First-principles data

Compound & Space group & Theory & Result \\
\hline
Na$_{4}$FeIn$_{3}$O$_{8}$ & R-3m & r²SCAN+U & nearest neighbours (Fe–O) 2.10 Å; nearest neighbours (In–O) 2.18 Å; nearest neighbours (Na–O) 2.40 Å \\
RbSbSiS$_{4}$ & P2$_{1}$/m & r²SCAN+rVV10 & nearest neighbours (Si–S) 2.06 Å; nearest neighbours (Sb–S) 2.52 Å; nearest neighbours (Rb–S) 3.30 Å \\
Ba$_{4}$MnP$_{4}$ & P4$_{2}$/nmc & r²SCAN+rVV10 & nearest neighbours (Mn–P) 2.33 Å; nearest neighbours (Ba–P) 3.30 Å \\
La$_{6}$Bi$_{3}$Te$_{2}$Se & C2/m & r²SCAN+rVV10 & nearest neighbours (La–Se) 3.13 Å; nearest neighbours (La–Bi) 3.22 Å; nearest neighbours (La–Te) 3.25 Å \\
SbP3O9 & C2221 & r2SCAN & nearest neighbours (P–O) 1.46 Å; nearest neighbours (Sb–O) 2.08 Å \\
SrCa$_{6}$Mg & R-3m & r2SCAN & nearest neighbours (Ca–Mg) 3.48 Å; nearest neighbours (Sr–Mg) 3.67 Å \\
Ta$_{3}$PdAu & I4mm & r2SCAN & nearest neighbours (Ta–Pd) 2.74 Å; nearest neighbours (Ta–Au) 2.81 Å; nearest neighbours (Ta–Ta) 2.83 Å \\
CsVO(SO$_{4}$)$_{2}$ & P2$_{1}$/c & r2SCAN & nearest neighbours (S–O) 1.44 Å; nearest neighbours (V–O) 1.55 Å; nearest neighbours (Cs–O) 3.10 Å \\
MgRhPd$_{2}$B & P4/mmm & r2SCAN & nearest neighbours (Rh–B) 2.03 Å; nearest neighbours (Pd–B) 2.07 Å; nearest neighbours (Mg–Pd) 2.90 Å \\
CsNa2CeBr6 & R3 & r²SCAN+U & nearest neighbours (Na–Br) 2.92 Å; nearest neighbours (Ce–Br) 2.93 Å; nearest neighbours (Cs–Br) 3.52 Å \\
Sr$_{3}$Ag & Pnma & r2SCAN & nearest neighbours (Sr–Ag) 3.23 Å \\
Hf$_{4}$IrSi & P4/mcc & r2SCAN & nearest neighbours (Ir–Ir) 2.73 Å; nearest neighbours (Si–Si) 2.73 Å; nearest neighbours (Hf–Ir) 2.78 Å \\